Compound	Space group	Functional	Volume [A^3/atom]
BaIr3O6	Cmcm	r²SCAN	15.3